Computed values

PBE gives Re2S3Se [P3m1] a magnetic moment of 0.06 μB per atom.